1. OH-terminated amorphous Al₂O₃ (7.2 OH nm⁻²), MoO2Cl2 adsorbed on a full inhibitor layer of (dimethylamino)trimethylsilane (bound by SiMe3(NMe2) + H* → SiC3H9* + C2H7N; 2.7 per nm²), less one molecule per cell,, 1.11 nm² supercell, gas pressure 10 Pa: transition-state theory on HSE06-D3(BJ)//r2SCAN+rVV10 (remark: not checked against measurements; one patch of a glass that a learned potential made; the slab has a lower form; with estimated vibrations) log10 θ_eq of the intact molecule at 400 °C, neglecting reactions -1.4
2. wurtzite GaN in P63mc, Al on Ga's site, neutral, 1e20 defects/cm³, averaged over directions: r2SCAN + T-matrix and Boltzmann transport (remark: this method missed its lab check) κ_lat at 300 K with boundary scattering (L = 20 nm) 18.4 W/(m·K), κ_lat at 300 K with boundary scattering (L = 100 nm) 45.3 W/(m·K), κ_lat at 300 K with boundary scattering (L = 1000 nm) 98.4 W/(m·K)
3. a free-standing (011) film of 8 cation layers cut from antipolar orthorhombic (Pbca) HfO2, indexed on a 10.0 × 5.2 × 5.0 Å cell, with 3 H2O taken up on each face per 72 Å² cell: r2SCAN+rVV10 (remark: not checked against measurements) surface relaxation of the metal-layer spacing d_1,2 compared with the bulk crystal (first layer outermost, mean of both surfaces) -4.2 %, surface relaxation of the metal-layer spacing d_2,3 compared with the bulk crystal (first layer outermost, mean of both surfaces) 2.2 %, surface relaxation of the metal-layer spacing d_3,4 compared with the bulk crystal (first layer outermost, mean of both surfaces) -0.8 %, surface relaxation of the metal-layer spacing d_4,5 compared with the bulk crystal (first layer outermost, mean of both surfaces) 0.7 %
4. the gas-phase dissociative ionization e⁻ + IrCl(OH) → IrCl⁺ + OH + 2 e⁻: PBE0-D3(BJ)//ωB97X-D3(BJ) (remark: not checked against measurements) minimum energy thermochemically required for the reaction at 0 K 12.77 eV
5. amorphous In-Ga-Zn oxide (In:Ga:Zn = 2:1:1), O atom (bonded to 1 In, 1 Ga and 1 Zn; 3.45 Å from the defect) at interstitial H (charge -1; as H on metal; nearest metals Ga at 1.9 Å, In at 2.0 Å, Zn at 2.5 Å, In at 3.0 Å and In at 3.1 Å): r2SCAN meta-GGA (remark: such values missed their lab check; a learned potential made the glass; usually not the lowest form at this charge) nuclear quadrupole coupling constant C_Q of ¹⁷O 4.11 MHz, EFG asymmetry parameter η 0.43
6. loss of H⁺ and H₂O from [Zn(NH₃)₂(H₂O)₄]²⁺ to give [Zn(NH₃)₂(OH)(H₂O)₂]⁺ in aqueous solution: r2SCAN-D4/SMD//B3LYP-D4 with 12 explicit outer waters (remark: the same calculation in ωB97M-V/SMD missed its lab check; the method's mean absolute error on like measurements is 2.6 log units) pK_a at 25 °C 7.6
7. Na₂Ca₂Ta₃O₁₀ in I4/mmm, tetragonal, r2SCAN-relaxed structure: PBEsol + Boltzmann transport with a constant mean free path (remark: the same calculation in r2SCAN missed its lab check; the mean Hall coefficient's sign depends on the scattering that is assumed; may not be converged; so anisotropic that a polycrystal's value can lie far from the mean; numerically unsure, as it hardly conducts in one direction) 1/(e·abs(mean R_H)) at 295 K 0.214 ×10²² cm⁻³
8. H₃PO₄-assisted hydrolysis of the Si–N bond in the silicon nitride cluster model Si(NH₂)₂(OH)-NHSiH₃ in aqueous solution, plus 3 explicit H2O, etchant conc. 1 M, proceeding associatively: PBE0-D3(BJ)/SMD//B3LYP-D4 (remark: this method missed its lab check; probably overstates the barrier, as another protonated group would leave first; ωB97M-V's Si-N barriers are far below those from measured etch rates) ΔG‡ at 25 °C (maximum rise in G from the reactants or any prior minimum) 45.9 kJ mol⁻¹, per-bond log10 TST rate (rate in s⁻¹) for 1 M etchant at T = 25 °C 4.7
9. clean Mo(110) surface, reaction GaMe3 → C3H8Ga* + H* (by C-H scission; GaMe3 = trimethylgallium) at a full inhibitor layer of butanethiol (bound by BuSH → C4H9S* + ½ H2; 5.9 per nm²), less one molecule per cell,, 1.54 nm² periodic slab model: r2SCAN+rVV10 reacting C-H distance at the transition state 1.38 Å, reacting H-Mo distance at the transition state 1.91 Å, reacting C-Mo distance at the transition state 2.21 Å
10. one Ta atom on free-standing monolayer 1T-HfS2 with one S vacancy in the upper face: HSE06+rVV10 on r2SCAN+rVV10 geometries (remark: the same calculation in r2SCAN+rVV10 missed its lab check) binding energy at the global-minimum site with respect to the free atom, positive if bound 5.96 eV, transition-state energy for penetration relative to the free atom -3.04 eV, relative energy of the deepest site (zero: adatom on pristine sheet) -0.87 eV, transition-state energy for passing through the sheet, relative to an adatom on the pristine sheet 2.05 eV
11. Σ11 (110) twist grain boundary in bcc Ta: LAK + Landauer transport (remark: the same calculation in r2SCAN missed its lab check) specific resistance 0.668 fΩ m², mean electron reflectance 52.1 %, Landauer conductance divided by cross-sectional area 0.7797 ×10¹⁵ S/m²
12. an O vacancy in amorphous In-Ga-Zn oxide (In:Ga:Zn = 2:3:1), mean over sites: HISS (remark: a learned potential made the glass; not checked against measurements) minimum one-hop energy barrier for vacancy migration, charge +2 0.68 eV
13. Ge(100)-(2×1), with one H on each dimer atom, etch step (*Ge)2GeF2 + HF(g) → (*Ge)GeF3 + *GeH (HF breaking the Ge-Ge back bond; once the site has reacted with 1 HF), 1.28 nm² cell: r2SCAN+rVV10 barrier ZPE correction (referenced to the adsorbed initial state) -0.15 eV, ZPE correction to the transition-state energy relative to the separated reactants -0.08 eV, ZPE(adsorbed reactant state) − ZPE(separated reactants) 0.07 eV, ΔZPE_rxn (separated reactants → product) 0.01 eV
14. O vacancy near the monoclinic-HfO₂(001)/amorphous-SiO₂ interface, 6.0 Å into the amorphous SiO2 from interface 1, total charge 0, reaction: Si-Si + H2O → Si-OH + H-Si: RPBE + transition-state theory with a kT/h prefactor (remark: one path at one site in one model; may include a change elsewhere in the stack; not checked against measurements) lg(k_f/s⁻¹), ZPE-corrected, at 125 °C -7.6, lg(k_f/s⁻¹), ZPE-corrected, at 400 °C 1.0, log10 of the backward rate constant in s⁻¹, including ZPE correction, at 125 °C -14.9, log10 of the backward rate constant in s⁻¹, including ZPE correction, at 400 °C -3.3
15. rhombohedral LaAlO3 in R-3c, interstitial Cu, in the lowest form on its migration path: GGA-PBEsol (remark: rough, as the host's stress is far from linear; the supercell may bias an open shell's anisotropy; depends on the cell's size; not checked against measurements) lowest principal value of the defect elastic dipole, q = +2, Fermi energy at the valence-band maximum (expansion positive) 11.2 eV, P_2 (principal elastic dipole components ordered P_1 ≤ P_2 ≤ P_3, positive = expansive), q = +2, E_F = E_VBM 15.8 eV, P_max(q = +2, E_F = E_VBM), largest eigenvalue of the elastic dipole tensor (positive = expansion) 30.8 eV
16. low-density a-InGaZnO₄ (ρ = 5.24 g/cm³), O atom (neighbours Ga at 1.85 Å (which has 4 O), Zn at 1.98 Å (4 O), Zn at 2.00 Å (4 O), Zn at 2.29 Å (4 O); 2.15 Å from the defect) at an O vacancy (charge +2; the missing O was bonded to 1 Ga and 2 Zn; nearest metals Zn at 1.9 Å, Zn at 2.0 Å, Ga at 2.2 Å, Zn at 3.3 Å and Ga at 3.5 Å): HSE06 ΔSCF on r2SCAN geometries (remark: not checked against measurements; a learned potential made the glass; without the cell's charged background, about 0.2 eV higher per unit of positive charge) O 1s core-level binding energy shift relative to the O average in the defect-free film 0.82 eV
17. AB-type thermal ALD process for CoSi₂ (A = Co(Me-amd)2, B = SiH₂Cl₂) on CoSi₂(111) with Si termination, doses: 10 Pa for 2 s then 100 Pa for 10 s, with 5 s purges, Me-amd: N,N'-dimethylacetamidinate: a mean-field microkinetic model on optB88-vdW//rev-vdW-DF2 (worse than guessing on published processes) (remark: this model missed its lab check; growth from the precursor alone may be false; the precursor already loosens a ligand as it lands; the model has no sink for the precursor's carbon, so any that stays limits growth; saturation is unsure, as dense layers rebuild the surface; no growth of CoSi2, with solid C favoured; that may be false, as this functional puts deposition too far uphill) net Co deposition per ALD cycle at 100 °C 0.00 atoms/nm², net Si deposition per ALD cycle at 100 °C 0.00 atoms/nm²
18. indium gallium oxide (amorphous, 1 In per 5 Ga), In atom (bonded to 5 O; 3.95 Å from the defect) at an O vacancy holding one H (charge -1; as H on metal; the missing O was bonded to 3 Ga; nearest metals Ga at 2.1 Å, Ga at 2.2 Å, Ga at 2.3 Å, Ga at 3.1 Å and Ga at 3.7 Å): LAK on r2SCAN geometries (remark: such values missed their lab check, which had only other elements; a learned potential made the glass; metals trap two of the electrons, and in HSE06 such forms are almost never as stable as charge +1; includes a lasting rearrangement of the glass) ¹¹⁵In nuclear quadrupole coupling constant (C_Q) -192 MHz
19. removal of one neutral iodine atom from CBrI⁺ in vacuum to leave CBr⁺: ωB97M-V//ωB97X-D3(BJ) (remark: not checked against measurements) energy of dissociation at 0 K 2.14 eV
20. reaction CH₂CHCHCH* + O* → CH₂CHCCH* + OH* on the Ru(101̄5) surface: rev-vdW-DF2 (remark: this method missed its lab check) activation barrier from reactants adsorbed at infinite separation 1.55 eV
21. self-trapped holes (a peroxide at charge +2) in amorphous In-Ga-Zn oxide (In:Ga:Zn = 4:1:1), on atoms within a few Å of an O site at the top of the valence band, originally bonded to Zn at 1.98 Å, In at 2.05 Å, In at 2.13 Å: HSE06 (relaxed in HSE06) (remark: a learned potential made the glass; not checked against measurements, and a related check on crystals missed; one site in one model) transition level (2+/0) below E_c 1.23 eV, double donor level (2+/1+) below E_c 0.78 eV, donor level (1+/0) below E_c 1.69 eV, transition level (2+/0) above E_v 1.07 eV, double donor level (2+/1+) above E_v 1.52 eV, donor level (1+/0) above E_v 0.61 eV
22. alpha-gallium sesquioxide, Li interstitial (Liᵢ), q = +1, defect density 1×10²⁰ cm⁻³, without phonon-carrier scattering, orientational average: PBEsol (partly with r2SCAN force constants) + T-matrix and Boltzmann transport (remark: the same calculation in r2SCAN missed its lab check on dopants that give free carriers; the defect's scattering is probably a little low) LTC at 300 K with the defect modelled as massless and altering only the interatomic force constants 14.3 W/(m·K)
23. bare Cu(100) surface, ordered monolayer of the carboxylic acid C13H26O2 (R-COOH → RCOO* + ½ H2, R = dodecyl), 3.94 × 10¹⁴ molecules/cm², 1 per cell: optB88-vdW on rev-vdW-DF2 geometries (remark: not checked against measurements) per-molecule reaction energy ΔE_r (from the uncoated surface and gaseous reactant, ΔE_r < 0 favorable) -2.38 eV
24. gas-phase ion-pair formation e⁻ + SiMe2F(NHSiMe3) → SiMeF(NHSiMe3)⁺ + CH3⁻ + e⁻: PBE0-D3(BJ)//ωB97X-D3(BJ) (remark: not checked against measurements) minimum energy thermochemically required for the reaction at 0 K 10.03 eV
25. gas-phase oxidative addition IrCp(CO) + H2O → IrHCp(OH)(CO): ωB97X-D3(BJ) Hirshfeld charge on Ir in the product 0.19 e
26. dysprosium sesquioxide in Ia3̄, cubic, Ca incorporated on the Dy sublattice (Ca_{Dy}), substitutional 8a site bonded to 6 O, mean bond length at the site 2.28 Å, chemical-potential limit that minimises the formation energy, μ_Ca − μ_Ca(elemental) = -5.31 eV, μ_Dy − μ_Dy(elemental) = -7.83 eV: r2SCAN with HSE06 band edges (remark: the guest's 4f shell is frozen; not checked against measurements) formation energy E_f of the defect with charge +1 for a Fermi level at the top of the valence band 1.71 eV, formation energy E_f of the defect with charge -1 for a Fermi level at the top of the valence band 2.58 eV, ΔH_f (E_F = E_VBM + E_g/2) -0.15 eV
27. Mo(NMe2)4 adsorbed on W(110), with half a layer of O in threefold hollows (2×1), not dissociated, surface concentration 0.88E14 cm-2: rev-vdW-DF2 shortest bond from adsorbate N to surface W 2.26 Å
28. c-elemental silicon, Li-vacancy pair (Liᵢ–V_{Si}), total spin moment of 3 μB in the 0 charge state and 2 μB in the -1 charge state: r2SCAN meta-GGA (remark: the spin is unsure) mass-weighted lattice relaxation ΔQ between the 0 and -1 charge states 1.63 amu^½ Å, maximum displacement of any atom between the q = 0 and q = -1 geometries 0.16 Å
29. Mo(NH₃)I* → Mo(NH₂)I* + H* on the Mo/N-terminated β-Mo₂N(001) surface: harmonic transition-state theory on r2SCAN+rVV10//rev-vdW-DF2 (remark: the same calculation in rev-vdW-DF2 missed its lab check on barriers) log10 of the rate constant of the forward reaction in s⁻¹ at 200 °C 4.1, log10 of the rate constant of the forward reaction in s⁻¹ at 300 °C 5.4, log10 of the rate constant of the forward reaction in s⁻¹ at 400 °C 6.3
30. interstitial B at the coincidence interface of RuAl(110) with N-terminated TiN(111), one solute atom per 1.64 nm², matched at 13:21 surface cells, rotated by 11.3°, TiN strained by 1.7% and -1.2%: RPBE (remark: the same calculation in r2SCAN missed its lab check; an idealized interface, with no sites tried inside the TiN) change in ideal work of separation per segregant atom, Rice-Wang thermodynamic model, segregant on the TiN fracture surface (negative if embrittling) -1.67 eV
31. monoclinic HfO₂ of space group P21/c doped with La (6.25% of cation sites) and Gd (6.25% of cation sites), compensated by vacancies on 3.12% of O sites, fully relaxed, single Hf₂₈La₂Gd₂O₆₂ SQS: HSE06 hybrid DFT (remark: not checked against measurements) ε_∞ (mean) 4.21
32. an O vacancy near the interface of amorphous HfO2 on amorphous InGa3Zn2O8, 1.0 Å into the amorphous HfO2 from interface 1, total charge 0, reaction: the O vacancy + H2 → 2 H on its cations: RPBE (remark: one path at one site in one model; the H2 is bound to the site; the reactants have a lower arrangement; not checked against measurements) energy of the reaction-path starting point relative to the neutral site and H₂ at infinite separation 0.49 eV